First-principles data

HSE06 on r2SCAN+rVV10 geometries run on wurtzite MgO with 6 Be for Mg in 16 formula units, energetically preferred among sampled configurations, mechanically free (remark: not checked against measurements; the rock-salt cell is probably only metastable; the rock-salt cell is far from its ideal form; the wurtzite cell's phonons weren't tested) finished: energy relative to the rock-salt phase = -76.5 meV per formula unit
optB88-vdW//rev-vdW-DF2 run on Mo/N-terminated β-Mo2N(001) with adsorbed MoN(PF3)3 (remark: the same calculation in rev-vdW-DF2 missed its lab check; the program warned about an electronic state) finished: E_f [Mo(s)/HF(g)/PH3(g)/NH3(g)/H2(g) references] = -7.92 eV
transition-state theory on PBEsol with r2SCAN+rVV10's prefactor run on single aluminum adatom at the B-type step edge, with its triangular microfacet, on copper (111) (remark: the same calculation in r2SCAN+rVV10 missed its lab check on barriers; the adatom is metastable, as it's lower once it enters or rearranges the surface) finished: hopping rate per path for step descent at 25 °C = 7500 s⁻¹, hopping rate per path for step descent at 100 °C = 410000 s⁻¹, hopping rate per path for step descent at 250 °C = 4e+07 s⁻¹, hopping rate per path for step descent at 400 °C = 5.1e+08 s⁻¹
DFT-r2SCAN run on amorphous In-Zn oxide (In:Zn = 2:1), In atom (bonded to 5 O; 3.26 Å from the defect) at interstitial H (charge -1; as a hydroxyl; nearest metals In at 2.5 Å, Zn at 2.6 Å, In at 2.7 Å, In at 2.9 Å and In at 2.9 Å) (remark: not checked against measurements; a learned potential made the glass; it may ionize in a larger cell; metals trap two of the electrons, and in HSE06 such forms are almost never as stable as charge +1; includes a lasting rearrangement of the glass; without the cell's charged background, about 0.2 eV higher per unit of positive charge; with the core hole its sign may differ) finished: initial-state In 1s binding energy relative to the average for indium in the defect-free film = -0.15 eV, ΔEB(In 1s, initial state) with respect to the same site in the defect-free cell = -0.14 eV
r2SCAN ΔSCF on r2SCAN+rVV10 geometries run on bare Si(100), with buckled dimers (p(2×2)), Si atom (bonded to 3 Cl and Si, and to Si of the surface) of intact adsorbed Si2Cl6, coverage 0.85 per nm² (remark: not checked against measurements; at best metastable, as a reacted form is lower) finished: Si 2p3/2 binding energy shift relative to Si bonded to 3 Cl and Si in gas-phase Si2Cl6 = -2.39 eV, initial-state Si 2p3/2 binding energy shift with respect to Si bound to 3 Cl and another Si in gaseous Si2Cl6 = -0.36 eV, Si 2p3/2 final-state shift vs. Si with 3 Cl and one Si as nearest neighbors in Si2Cl6 vapor = -2.03 eV
r2SCAN+rVV10 run on amorphous Si3N4 surface with 4.3 NH2 nm⁻² and 4.3 NH nm⁻², reaction N-H* + ZrCp(NMe2)3 → N-Zr(NMe2)3* + CpH (ZrCp(NMe2)3 = (cyclopentadienyl)tris(dimethylamido)zirconium), cell footprint 1.16 nm² (remark: this method missed its lab check on barriers; its edge-sharing tetrahedra may be unusually reactive; one patch of a glass that a learned potential made; the slab has a lower form) finished: ΔE‡ (from the adsorbed state) = 1.44 eV, apparent activation energy relative to the separated reactants = 0.35 eV
HSE06-D3//r2SCAN+rVV10 run on F2 adsorbed on hydroxylated monoclinic HfO2(-111), with 2.3 terminal OH and 2.3 bridging OH per nm², coverage 0.76 per nm², reacted: split into 2 × F (on Hf), 1 F-F bond opened (remark: not checked against measurements; other products may be lower) finished: reactive adsorption energy from the gas (negative if exothermic) = -4.51 eV
rev-vdW-DF2 run on Al(Me-amd)(CH3)2 adsorbed on Ni(111), Me-amd: N,N'-dimethylacetamidinate (remark: this method missed its lab check) finished: chemisorption or physisorption energy (negative if bound) = -1.80 eV, formation energy referenced to solid Al and gas-phase CH4, NH3 and H2 = 2.79 eV
TASK run on V_O near the a-HfO2/a-Al2O3 interface, 5.2 Å deep in the a-HfO2 layer measured from interface 2, bonded to 4 Hf (remark: one site in one model; a metastable level in HSE06; the same calculation in HSE06 missed its lab check) finished: trap energy ET − EV for the +1/0 transition, with respect to the a-HfO2 valence band = 3.38 eV
r2SCAN-D4//ωB97X-D3(BJ) run on gas-phase dissociative ionization e⁻ + APTES → CH3CH2OSi(CH2CH2)(OCH2CH3)2⁺ + CH2NH2 + 2 e⁻, parent molecule: (3-aminopropyl)triethoxysilane (remark: not checked against measurements) finished: minimum energy thermochemically required for the reaction at 0 K = 9.44 eV
HSE06 on r2SCAN geometries run on am-In2O3, In atom (with a share of the trapped electrons; neighbours O at 2.18, 2.25, 2.25 and 2.26 Å; nearest metal In at 3.08 Å; 1.91 Å from the defect) at an O vacancy holding one H (charge -1; as H on metal; the missing O was bonded to 3 In; nearest metals In at 1.8 Å, In at 1.9 Å, In at 2.2 Å, In at 3.5 Å and In at 3.5 Å) (remark: such values missed their lab check, which had only other elements; a learned potential made the glass; it may ionize in a larger cell; metals trap two of the electrons, and in HSE06 such forms are almost never as stable as charge +1; the sign means little, as η is near 1) finished: ¹¹⁵In quadrupolar coupling constant C_Q = 223 MHz, asymmetry ηQ of the quadrupole coupling tensor = 0.91
PBE0-D3(BJ)/SMD//B3LYP-D4 run on aqueous cleavage of the Sn-O bond of Sn(OH)3-OIn(OH)2(H2O) (a cluster model of an oxide of In, Ga, Zn or Sn, such as IGZO or ITO) by H2O2 (keeping its O-O bond), plus 3 explicit H2O, etchant conc. 1 M, route beginning with attachment of the incoming group to the metal (remark: this method missed its lab check; the metal has fewer neighbors than in many solids, so may react far more easily than its film; the metal may hold too few waters; ωB97M-V's barriers on metals are below measured ones; forms with a further bridge, which can be much lower, were left out) finished: overall free-energy barrier ΔG‡ (25 °C, largest climb from the reactants or any earlier minimum) = 40.5 kJ/mol, log10 of the pseudo-first-order Eyring rate constant per bond in s⁻¹ at 25 °C and 1 mol/L etchant = 5.7
r2SCAN+rVV10 run on amorphous SiOCN network in which 11% of the atoms are hydrogen (simulation cell Si40O40N18C10H14), reaction Si-C + H2O → Si-OH + H-C of one molecule with one Si-C bond, at one 1.88 Å bond picked as typical, with the attacked Si bonded to 2 O, 1 N and 1 C, and the leaving C to 4 Si at angles of 105°, 111° and 122° to the bond, with the molecule beside it, before it reacts (remark: the glass is a bond-switching model) finished: distance of the departing carbon atom from the attacked silicon atom = 1.88 Å, Si–O distance (attacked atom to the molecule's O) = 3.66 Å, O(molecule)–H(transferred) distance = 0.97 Å, distance d(C–H) between the leaving and transferred atoms = 3.91 Å
DFT-HSE06 run on zinc-blende SiGe, F_i defect, an ordered alloy, charge 0, spin 1/2, about Cs symmetry, nucleus: Si with 4 Ge at 2.40 to 2.41 Å, 5.99 Å from the atom with the most spin, mean of 6 alike (remark: this charge is never the stable one) finished: local spin population from Voronoi analysis = 0.008 electrons, atomic s spin population ρs (PAW sphere) = 0.001 electrons, integrated p spin density inside the atomic PAW sphere = 0.001 electrons
RPBE//rev-vdW-DF2 run on the reaction cyclo[CCH2CH2CHCHCH2CH2CH]* + O* → cyclo[CCH2CH2CHCHCHCH2CH]* + OH* on Rh(211) (remark: a lower path, on which other bonds change too, may exist) finished: activation barrier with respect to the separately adsorbed reactants = 1.81 eV
ωB97M-V//ωB97X-D3(BJ) run on the gas-phase dissociative electron attachment e⁻ + RhCp(C2H4)2 → RhCp(C2H4)⁻ + C2H4 (remark: not checked against measurements) finished: minimum energy thermochemically required for the reaction at 0 K = 0.53 eV
r2SCAN molecular dynamics run on silicon carbide [P63mc], Si primary knock-on atom (PKA), one simulation of a 22.6 eV primary knock-on atom with 4 bonds to C on one of the crystallographically distinct 4H sites, supercell of 192 atoms at 0 K, launched towards one bonding partner roughly 3° off their axis, 3° from the direction to a bonded atom and 109° from the c axis, along a line missing the carbon atom 1.9 Å ahead by 0.1 Å finished: potential energy relative to the perfect crystal at 3.61 fs = 3.83 eV, potential energy relative to the perfect crystal at 5.44 fs = 8.35 eV, potential energy relative to the perfect crystal at 7.38 fs = 9.83 eV, potential energy relative to the perfect crystal at 11 fs = 8.29 eV, potential energy relative to the perfect crystal at 16.68 fs = 12.95 eV, potential energy relative to the perfect crystal at 24.84 fs = 17.07 eV
ωB97M-V//ωB97X-D3(BJ) run on gas-phase dissociative ionization e⁻ + V(iPr)Cl3 → V(iPr)Cl2 + Cl⁺ + 2 e⁻ (remark: not checked against measurements) finished: minimum energy thermochemically required for the reaction at 0 K = 16.23 eV
PBEsol + Landauer transport run on superlattice extrinsic stacking fault on (1 1 1) with displacement vector 1/3[-1 -1 2] on each of two planes in L12 Al3Li (remark: the same calculation in r2SCAN missed its lab check on pure metals' clean boundaries) finished: specific resistance = 0.433 fΩ m², average probability of electron reflection = 28.5 %, Landauer G/A = 0.6575 ×10¹⁵ S/m²
optB88-vdW//rev-vdW-DF2 run on surface reaction CCHCHCCCHCC_ads → CCHCHCCCHC_ads + C_ads over Ir(211) (remark: not checked against measurements) finished: reaction energy for separately adsorbed reactants and products = -0.07 eV
transition-state theory on HSE06-D3(BJ)//r2SCAN+rVV10 run on a-TiO2 with an OH site density of 4.1 sites/nm², MoO2Cl2 adsorbed on a full inhibitor layer of acetylacetone (enol) (bound by Hacac + OH* → C5H7O2* + H2O; 2.0 per nm²), less one molecule per cell,, cell footprint 1.46 nm² (remark: not checked against measurements; a better pose may have been missed; one patch of a glass that a learned potential made; with estimated vibrations) finished: Arrhenius activation energy Ea,des for desorption of the intact molecule, T = 400 °C = 1.20 eV, log10 of the rate coefficient for molecular desorption in s⁻¹ at 250 °C = 5.5, log10 of the rate coefficient for molecular desorption in s⁻¹ at 400 °C = 8.2, log10 of the rate coefficient for molecular desorption in s⁻¹ at 550 °C = 9.8
transition-state theory on rev-vdW-DF2 on r2SCAN+rVV10 geometries run on low-density a-SiO2, one Cl2 molecule (remark: not checked against measurements; the glass is a bond-switching model; may hold only below about 10^3 Pa; uncertain by an order of magnitude or more; a real film may be far more permeable) finished: log10 of the permeation coefficient in mol/(m·s·Pa) (low-pressure limit, 25 °C, median of 5 cells) = -15.7
scalar-relativistic r2SCAN run on Os + Pt system (two neutral atoms in free space), lowest electronic state found, interaction energy divided by the bare nuclear Coulomb repulsion (remark: not checked against measurements; lacks spin-orbit coupling, which matters here) finished: screening function at r = 1.8 Å = 3.23e-05, screening function at r = 2 Å = -6.67e-05, screening function at r = 2.2 Å = -0.000102
r2SCAN+rVV10 with HSE06 band edges run on 2H-WSe2 [P63/mmc], Zn on W's site (remark: a charge may not be stable) finished: charge-state transition level (+/0) referenced to the VBM = 0.10 eV, donor ionization energy (+/0) = 1.40 eV
HSE06 (partly with r2SCAN force constants) + T-matrix and Boltzmann transport run on zinc-blende aluminum arsenide, Se_As defect, defect charge +1, concentration 1e20 cm⁻³, carrier-phonon scattering not included (remark: the same calculation in r2SCAN missed its lab check on dopants that give free carriers; the change in the bonds probably reaches beyond the atoms calculated) finished: mean phonon-defect scattering rate at 0.5 THz (mass perturbation only) = 4.6e-05 ns⁻¹, mean phonon-defect scattering rate at 1 THz (mass perturbation only) = 0.00084 ns⁻¹, mean phonon-defect scattering rate at 1.5 THz (mass perturbation only) = 0.0054 ns⁻¹, mean phonon-defect scattering rate at 2 THz (mass perturbation only) = 0.026 ns⁻¹, mean phonon-defect scattering rate at 3 THz (mass perturbation only) = 0.27 ns⁻¹, mean phonon-defect scattering rate at 4 THz (mass perturbation only) = 0.26 ns⁻¹
transition-state theory on r2SCAN+rVV10 run on TiN(111) terminated by a full O overlayer where the next N plane would sit, with one H per three O, bis(ethylcyclopentadienyl)ruthenium adsorbed, cell footprint 0.93 nm² (remark: not checked against measurements; crowded by its periodic images) finished: Arrhenius activation energy Ea,des for desorption of the intact molecule, T = 250 °C = 1.19 eV, log10(ν_des / s⁻¹) for desorption of the intact molecule at 250 °C = 17.7, log10 of the rate coefficient for molecular desorption in s⁻¹ at 150 °C = 3.5, log10 of the rate coefficient for molecular desorption in s⁻¹ at 250 °C = 6.2, log10 of the rate coefficient for molecular desorption in s⁻¹ at 350 °C = 8.0, log10 of the rate coefficient for molecular desorption in s⁻¹ at 450 °C = 9.3
RPBE//rev-vdW-DF2 run on VAl3 [I4/mmm], (102) surface, axes: 3.8 × 3.8 × 8.3 Å (remark: not checked against measurements) finished: surface energy σ = 1.82 J/m2
r2SCAN+rVV10 on r2SCAN geometries run on lanthanum interstitial in amorphous Al2O3, +3 charge state, Fermi level at the middle of the gap, averaged over supercells using the most stable site in each (remark: not checked against measurements; a learned potential made the glass; the glass settled further in some cells) finished: heat of solution relative to bulk La = -3.25 eV, solution energy relative to a free La atom = -7.47 eV
harmonic transition-state theory on rev-vdW-DF2 run on the reaction SiBr3CH3* → SiBr3* + CH3* on Si-terminated tetragonal MoSi2(112) (remark: this method missed its lab check on barriers) finished: log10(kf/s⁻¹) at 200 °C = -2.7, log10(kf/s⁻¹) at 300 °C = 0.1, log10(kf/s⁻¹) at 400 °C = 2.1, log10 of the backward rate constant in site⁻¹ s⁻¹ at 300 °C and unit coverages = -10.3, log₁₀ of the surface reaction probability per collision from the gas phase at 300 °C = -12.5
r2SCAN+rVV10 run on bare Ta(110), surface Ta atom (bonded to 10 Ta, and to Cl of the adsorbate; level with the adsorbate-free surface's top heavy atom; one of 2 alike) beside reacted HCl (split into Cl (on Ta) and H (on Ta)), coverage 0.81 per nm² (remark: other products may be lower) finished: shortest Ta–Ta bond length = 2.79 Å, longest Ta–Ta bond length = 3.48 Å, Ta–Cl bond length to the adsorbate = 2.54 Å
r2SCAN + dilute-defect thermodynamics run on Al3Zr4 [P6/mmm], Zr-rich by 0.2 at.% (remark: this method missed its lab check on diffusion in compounds; a lower path may exist; uses lower magnetic states in which it wasn't relaxed) finished: apparent c-axis diffusion activation energy at 300 °C, Zr antisite–vacancy complex mechanism, formation plus migration = 6.26 eV, effective diffusion activation energy parallel to c at 300 °C, divacancy mechanism, including formation and migration terms = 6.30 eV
ωB97M-V//ωB97X-D3(BJ) run on post-reactive complex for HfCl4 + Si(OSiH3)3 → HfCl3 + SiCl(OSiH3)3 (gas phase), doublet; second reactant: a molecular model of an E′ centre, which is a threefold Si with an unpaired electron; surface modeled: silica (remark: not checked against measurements; strong spin-orbit coupling is left out) finished: enthalpy relative to the separated reactants at 298 K = -68.0 kJ/mol